Computed values

DFT (r2SCAN) run on Sc3RuGaAl2Ge2 [Amm2] finished: unscreened Drude plasma frequency ħω_p = 2.04 eV, smallest eigenvalue of the unscreened plasma frequency tensor = 1.78 eV, lowest plasmon frequency = 16.24 eV, solar absorptance α_s (opaque) = 50 %, fraction of daylight transmitted by a 10-nm-thick film = 23 %, width of the hyperbolic region = 0.00 eV
DFT (r2SCAN) run on Ir₂PdRh₉ [P4/mmm] finished: unscreened Drude plasma frequency ħω_p = 7.16 eV, smallest eigenvalue of the unscreened plasma frequency tensor = 6.00 eV, lowest plasmon frequency = 9.00 eV, localized surface plasmon resonance quality factor −ε_1/ε_2 at 633 nm = 1.1, solar absorptance α_s (opaque) = 17 %, fraction of daylight transmitted by a 10-nm-thick film = 10 %
DFT (r2SCAN) run on MgZrRh2 [P4/mmm] finished: unscreened Drude plasma frequency ħω_p = 3.26 eV, smallest eigenvalue of the unscreened plasma frequency tensor = 3.13 eV, lowest plasmon frequency = 14.19 eV, solar absorptance α_s (opaque) = 43 %, fraction of daylight transmitted by a 10-nm-thick film = 23 %, width of the hyperbolic region = 0.00 eV
DFT (r2SCAN) run on Y3RuB7 [Cmcm] finished: unscreened Drude plasma frequency ħω_p = 1.55 eV, lowest plasmon frequency = 18.76 eV, solar absorptance α_s (opaque) = 55 %, fraction of daylight transmitted by a 10-nm-thick film = 31 %, width of the hyperbolic region = 0.00 eV, mean interband ε″ (800–2500 nm) = 19
r2SCAN+rVV10 run on 1T-silicon ditelluride [P-3m1] finished: unscreened Drude plasma frequency ħω_p = 3.50 eV, smallest eigenvalue of the unscreened plasma frequency tensor = 1.67 eV, lowest plasmon frequency = 17.65 eV, solar absorptance α_s (opaque) = 61 %, fraction of daylight transmitted by a 10-nm-thick film = 42 %, width of the hyperbolic region = 0.30 eV
DFT (r2SCAN) run on MoRh₉Ti₂ [P4/mmm] finished: unscreened Drude plasma frequency ħω_p = 5.41 eV, smallest eigenvalue of the unscreened plasma frequency tensor = 4.97 eV, lowest plasmon frequency = 9.55 eV, localized surface plasmon resonance quality factor −ε_1/ε_2 at 633 nm = 0.00, solar absorptance α_s (opaque) = 32 %, fraction of daylight transmitted by a 10-nm-thick film = 7 %
DFT (r2SCAN) run on Sn₂Sr₂Zn [C2/m] finished: unscreened Drude plasma frequency ħω_p = 1.35 eV, smallest eigenvalue of the unscreened plasma frequency tensor = 1.05 eV, lowest plasmon frequency = 11.46 eV, solar absorptance α_s (opaque) = 50 %, fraction of daylight transmitted by a 10-nm-thick film = 18 %, width of the hyperbolic region = 0.00 eV
DFT (r2SCAN) run on CaMg8Zn4 [I4/mmm] finished: unscreened Drude plasma frequency ħω_p = 5.33 eV, smallest eigenvalue of the unscreened plasma frequency tensor = 4.90 eV, lowest plasmon frequency = 11.36 eV, localized surface plasmon resonance quality factor −ε_1/ε_2 at 633 nm = 1.2, solar absorptance α_s (opaque) = 20 %, fraction of daylight transmitted by a 10-nm-thick film = 19 %
DFT (r2SCAN) run on Ag₅Cu₂La₅ [C2/m] finished: unscreened Drude plasma frequency ħω_p = 2.74 eV, smallest eigenvalue of the unscreened plasma frequency tensor = 2.28 eV, lowest plasmon frequency = 10.74 eV, localized surface plasmon resonance quality factor −ε_1/ε_2 at 633 nm = 0.95, solar absorptance α_s (opaque) = 36 %, fraction of daylight transmitted by a 10-nm-thick film = 43 %
DFT (r2SCAN) run on TiZnSb [P4/nmm] finished: unscreened Drude plasma frequency ħω_p = 2.83 eV, smallest eigenvalue of the unscreened plasma frequency tensor = 2.50 eV, lowest plasmon frequency = 16.25 eV, solar absorptance α_s (opaque) = 52 %, fraction of daylight transmitted by a 10-nm-thick film = 26 %, width of the hyperbolic region = 0.00 eV
DFT (r2SCAN) run on HfNiSi3 [Cmmm] finished: unscreened Drude plasma frequency ħω_p = 3.49 eV, smallest eigenvalue of the unscreened plasma frequency tensor = 2.28 eV, lowest plasmon frequency = 19.21 eV, solar absorptance α_s (opaque) = 43 %, fraction of daylight transmitted by a 10-nm-thick film = 21 %, width of the hyperbolic region = 0.00 eV
DFT (r2SCAN) run on Mn₅Nb₄W [P4/mmm] finished: unscreened Drude plasma frequency ħω_p = 4.54 eV, smallest eigenvalue of the unscreened plasma frequency tensor = 3.85 eV, lowest plasmon frequency = 11.25 eV, solar absorptance α_s (opaque) = 40 %, fraction of daylight transmitted by a 10-nm-thick film = 10 %, width of the hyperbolic region = 0.00 eV
DFT (r2SCAN) run on Ca2Au7Ga [P-4m2] finished: unscreened Drude plasma frequency ħω_p = 4.55 eV, smallest eigenvalue of the unscreened plasma frequency tensor = 4.46 eV, lowest plasmon frequency = 9.84 eV, localized surface plasmon resonance quality factor −ε_1/ε_2 at 633 nm = 0.95, solar absorptance α_s (opaque) = 33 %, fraction of daylight transmitted by a 10-nm-thick film = 42 %
DFT (r2SCAN) run on Pd4CuAu [P4/mmm] finished: unscreened Drude plasma frequency ħω_p = 5.89 eV, smallest eigenvalue of the unscreened plasma frequency tensor = 5.42 eV, localized surface plasmon resonance quality factor −ε_1/ε_2 at 633 nm = 0.67, solar absorptance α_s (opaque) = 30 %, fraction of daylight transmitted by a 10-nm-thick film = 26 %, width of the hyperbolic region = 0.00 eV
DFT (r2SCAN) run on Ga₂NiRh₄Zn [P4/mmm] finished: unscreened Drude plasma frequency ħω_p = 4.38 eV, smallest eigenvalue of the unscreened plasma frequency tensor = 4.26 eV, lowest plasmon frequency = 19.30 eV, localized surface plasmon resonance quality factor −ε_1/ε_2 at 633 nm = 0.07, solar absorptance α_s (opaque) = 41 %, fraction of daylight transmitted by a 10-nm-thick film = 20 %
DFT (r2SCAN) run on YScPtAu [F-43m] finished: unscreened Drude plasma frequency ħω_p = 5.95 eV, lowest plasmon frequency = 12.13 eV, localized surface plasmon resonance quality factor −ε_1/ε_2 at 633 nm = 0.67, solar absorptance α_s (opaque) = 38 %, fraction of daylight transmitted by a 10-nm-thick film = 56 %, mean interband ε″ (800–2500 nm) = 13